Computed values

Task: estimate the scalar-relativistic r²SCAN result for an isolated pair of neutral Be and Ge atoms (lowest electronic state found, relative to the separate atoms) (remark: not checked against measurements).
Answer: pair potential V(r) at r = 0.8 Å 61.69 eV, pair potential V(r) at r = 0.9 Å 40.26 eV, pair potential V(r) at r = 1 Å 27.18 eV, pair potential V(r) at r = 1.1 Å 18.64 eV, pair potential V(r) at r = 1.2 Å 12.51 eV and pair potential V(r) at r = 1.3 Å 8.177 eV

Q: What does scalar-relativistic Hartree-Fock give for a single gas-phase pair of neutral Al and Cl atoms (state: lowest found, energy reference: free atoms) (remark: not checked against measurements)?
A: The pair potential V(r) at r = 0.125 Å is 11153.7 eV, the pair potential V(r) at r = 0.15 Å is 8173.0 eV, the pair potential V(r) at r = 0.2 Å is 4748.5 eV, the pair potential V(r) at r = 0.25 Å is 2986.2 eV, the pair potential V(r) at r = 0.3 Å is 2012.9 eV and the pair potential V(r) at r = 0.35 Å is 1444.7 eV.

Q: What does scalar-relativistic LDA give for an isolated pair of neutral Li and Y atoms (lowest electronic state found, relative to the separate atoms) (remark: not checked against measurements)?
A: The pair potential V(r) at r = 1.4 Å is 5.921 eV, the pair potential V(r) at r = 1.5 Å is 3.946 eV, the pair potential V(r) at r = 1.6 Å is 2.645 eV, the pair potential V(r) at r = 1.8 Å is 1.125 eV, the pair potential V(r) at r = 2 Å is 0.258 eV and the pair potential V(r) at r = 2.2 Å is -0.280 eV.

Q: What does scalar-relativistic Hartree-Fock give for a single gas-phase pair of neutral O and Kr atoms (state: lowest found, energy reference: free atoms) (remark: not checked against measurements)?
A: The pair potential V(r) at r = 0.15 Å is 9615.0 eV, the pair potential V(r) at r = 0.2 Å is 5572.2 eV, the pair potential V(r) at r = 0.25 Å is 3602.5 eV, the pair potential V(r) at r = 0.3 Å is 2390.8 eV, the pair potential V(r) at r = 0.35 Å is 1630.8 eV and the pair potential V(r) at r = 0.4 Å is 1146.1 eV.

Q: What does scalar-relativistic PBE0 give for a single gas-phase pair of neutral Cs and Os atoms (state: lowest found, energy reference: free atoms) (remark: not checked against measurements; lacks spin-orbit coupling, which matters here)?
A: The pair potential V(r) at r = 2 Å is 2.435 eV, the pair potential V(r) at r = 2.2 Å is 0.318 eV, the pair potential V(r) at r = 2.4 Å is -0.710 eV and the pair potential V(r) at r = 2.6 Å is -1.191 eV.

Q: What does scalar-relativistic LDA give for a single gas-phase pair of neutral Hf and W atoms (state: lowest found, energy reference: free atoms) (remark: not checked against measurements)?
A: The pair potential V(r) at r = 0.9 Å is 429.8 eV and the pair potential V(r) at r = 1 Å is 251.1 eV.

Task: estimate the scalar-relativistic ωB97M-V result for a single gas-phase pair of neutral H and Na atoms (state: lowest found, energy reference: free atoms) (remark: not checked against measurements).
Answer: pair potential V(r) at r = 1.2 Å 0.631 eV, pair potential V(r) at r = 1.3 Å -0.342 eV and pair potential V(r) at r = 1.4 Å -1.020 eV

Task: estimate the scalar-relativistic Hartree-Fock result for a single gas-phase pair of neutral Zn and Te atoms (state: lowest found, energy reference: free atoms) (remark: not checked against measurements).
Answer: pair potential V(r) at r = 2.2 Å 0.553 eV and pair potential V(r) at r = 2.4 Å -0.169 eV

Task: estimate the scalar-relativistic ωB97M-V result for an isolated pair of neutral B and Cl atoms (lowest electronic state found, relative to the separate atoms) (remark: not checked against measurements).
Answer: pair potential V(r) at r = 0.07 Å 10971.8 eV, pair potential V(r) at r = 0.1 Å 6510.7 eV, pair potential V(r) at r = 0.125 Å 4585.8 eV, pair potential V(r) at r = 0.15 Å 3403.0 eV, pair potential V(r) at r = 0.2 Å 2076.6 eV and pair potential V(r) at r = 0.25 Å 1361.6 eV

Task: estimate the scalar-relativistic PBE0 result for a single gas-phase pair of neutral He and Te atoms (state: lowest found, energy reference: free atoms) (remark: not checked against measurements).
Answer: pair potential V(r) at r = 1.4 Å 4.098 eV, pair potential V(r) at r = 1.5 Å 2.953 eV, pair potential V(r) at r = 1.6 Å 2.261 eV, pair potential V(r) at r = 1.8 Å 1.603 eV, pair potential V(r) at r = 2 Å 1.120 eV and pair potential V(r) at r = 2.2 Å 0.604 eV

Task: estimate the scalar-relativistic MP2 result for a single gas-phase pair of neutral Be and Pt atoms (state: lowest found, energy reference: free atoms) (remark: not checked against measurements; lacks spin-orbit coupling, which matters here).
Answer: pair potential V(r) at r = 0.7 Å 164.4 eV, pair potential V(r) at r = 0.8 Å 98.59 eV, pair potential V(r) at r = 0.9 Å 59.31 eV, pair potential V(r) at r = 1 Å 34.80 eV, pair potential V(r) at r = 1.1 Å 19.60 eV and pair potential V(r) at r = 1.2 Å 10.16 eV

Q: What does scalar-relativistic ωB97M-V give for a single gas-phase pair of neutral Pb and Bi atoms (state: lowest found, energy reference: free atoms) (remark: not checked against measurements; lacks spin-orbit coupling, which matters here)?
A: The pair potential V(r) at r = 1.2 Å is 188.1 eV, the pair potential V(r) at r = 1.3 Å is 122.2 eV, the pair potential V(r) at r = 1.4 Å is 79.93 eV, the pair potential V(r) at r = 1.5 Å is 52.38 eV, the pair potential V(r) at r = 1.6 Å is 34.22 eV and the pair potential V(r) at r = 1.8 Å is 13.95 eV.

Q: What does scalar-relativistic Hartree-Fock give for a single gas-phase pair of neutral Sc and Bi atoms (state: lowest found, energy reference: free atoms) (remark: not checked against measurements)?
A: The pair potential V(r) at r = 0.7 Å is 784.9 eV, the pair potential V(r) at r = 0.8 Å is 482.5 eV, the pair potential V(r) at r = 0.9 Å is 310.7 eV and the pair potential V(r) at r = 1 Å is 207.6 eV.

Task: estimate the scalar-relativistic Hartree-Fock result for an isolated pair of neutral Ca and Nb atoms (lowest electronic state found, relative to the separate atoms) (remark: not checked against measurements).
Answer: pair potential V(r) at r = 0.6 Å 850.7 eV, pair potential V(r) at r = 0.7 Å 521.0 eV, pair potential V(r) at r = 0.8 Å 324.1 eV, pair potential V(r) at r = 0.9 Å 203.3 eV, pair potential V(r) at r = 1 Å 132.4 eV and pair potential V(r) at r = 1.1 Å 88.44 eV

Q: What does scalar-relativistic ωB97M-V give for a single gas-phase pair of neutral Sc and I atoms (state: lowest found, energy reference: free atoms) (remark: not checked against measurements)?
A: The pair potential V(r) at r = 0.6 Å is 1060.3 eV, the pair potential V(r) at r = 0.7 Å is 630.1 eV, the pair potential V(r) at r = 0.8 Å is 401.5 eV, the pair potential V(r) at r = 0.9 Å is 269.0 eV, the pair potential V(r) at r = 1 Å is 184.4 eV and the pair potential V(r) at r = 1.1 Å is 126.4 eV.

Q: What does scalar-relativistic CCSD(T) give for an isolated pair of neutral Sr and Mo atoms (lowest electronic state found, relative to the separate atoms) (remark: not checked against measurements; less sure, as one determinant describes the pair poorly)?
A: The pair potential V(r) at r = 2 Å is 3.173 eV, the pair potential V(r) at r = 2.2 Å is 1.847 eV and the pair potential V(r) at r = 2.4 Å is 1.167 eV.

Q: What does scalar-relativistic PBE0 give for a neutral Ge atom interacting with a second neutral Ge atom in vacuum (state: lowest found, energy reference: free atoms) (remark: not checked against measurements)?
A: The pair potential V(r) at r = 0.25 Å is 10398.7 eV, the pair potential V(r) at r = 0.3 Å is 6846.5 eV, the pair potential V(r) at r = 0.35 Å is 4511.3 eV, the pair potential V(r) at r = 0.4 Å is 3098.7 eV, the pair potential V(r) at r = 0.45 Å is 2220.8 eV and the pair potential V(r) at r = 0.5 Å is 1620.9 eV.

Q: What does scalar-relativistic Hartree-Fock give for a single gas-phase pair of neutral Ti and Co atoms (state: lowest found, energy reference: free atoms) (remark: not checked against measurements)?
A: The pair potential V(r) at r = 1.1 Å is 38.98 eV, the pair potential V(r) at r = 1.2 Å is 25.49 eV, the pair potential V(r) at r = 1.3 Å is 17.50 eV, the pair potential V(r) at r = 1.4 Å is 13.11 eV, the pair potential V(r) at r = 1.5 Å is 10.35 eV and the pair potential V(r) at r = 1.6 Å is 7.926 eV.

Q: What does scalar-relativistic r²SCAN give for a single gas-phase pair of neutral P and K atoms (state: lowest found, energy reference: free atoms) (remark: not checked against measurements)?
A: The pair potential V(r) at r = 1.6 Å is 6.884 eV, the pair potential V(r) at r = 1.8 Å is 3.427 eV, the pair potential V(r) at r = 2 Å is 1.802 eV, the pair potential V(r) at r = 2.2 Å is 0.296 eV, the pair potential V(r) at r = 2.4 Å is -0.577 eV and the pair potential V(r) at r = 2.6 Å is -0.978 eV.

Task: estimate the scalar-relativistic ωB97M-V result for a single gas-phase pair of neutral K and In atoms (state: lowest found, energy reference: free atoms) (remark: not checked against measurements).
Answer: pair potential V(r) at r = 2 Å 4.456 eV, pair potential V(r) at r = 2.2 Å 2.235 eV, pair potential V(r) at r = 2.4 Å 1.027 eV, pair potential V(r) at r = 2.6 Å 0.388 eV, pair potential V(r) at r = 2.8 Å -0.024 eV and pair potential V(r) at r = 3 Å -0.319 eV

Task: estimate the scalar-relativistic Hartree-Fock result for a single gas-phase pair of neutral Cr and I atoms (state: lowest found, energy reference: free atoms) (remark: not checked against measurements).
Answer: pair potential V(r) at r = 1.3 Å 54.04 eV, pair potential V(r) at r = 1.4 Å 36.67 eV, pair potential V(r) at r = 1.5 Å 24.90 eV, pair potential V(r) at r = 1.6 Å 16.67 eV, pair potential V(r) at r = 1.8 Å 6.723 eV and pair potential V(r) at r = 2 Å 1.780 eV

Q: What does scalar-relativistic MP2 give for a single gas-phase pair of neutral In and Cs atoms (state: lowest found, energy reference: free atoms) (remark: not checked against measurements)?
A: The pair potential V(r) at r = 2.8 Å is 0.178 eV and the pair potential V(r) at r = 3 Å is -0.149 eV.

Task: estimate the scalar-relativistic PBE0 result for an isolated pair of neutral He and N atoms (lowest electronic state found, relative to the separate atoms) (remark: not checked against measurements).
Answer: pair potential V(r) at r = 2 Å 0.250 eV, pair potential V(r) at r = 2.2 Å 0.112 eV, pair potential V(r) at r = 2.4 Å 0.048 eV and pair potential V(r) at r = 2.6 Å 0.018 eV

Q: What does scalar-relativistic Hartree-Fock give for a single gas-phase pair of neutral Cd and Ba atoms (state: lowest found, energy reference: free atoms) (remark: not checked against measurements)?
A: The pair potential V(r) at r = 0.35 Å is 9662.9 eV, the pair potential V(r) at r = 0.4 Å is 6758.3 eV, the pair potential V(r) at r = 0.45 Å is 4882.0 eV, the pair potential V(r) at r = 0.5 Å is 3606.8 eV, the pair potential V(r) at r = 0.6 Å is 2026.6 eV and the pair potential V(r) at r = 0.7 Å is 1195.7 eV.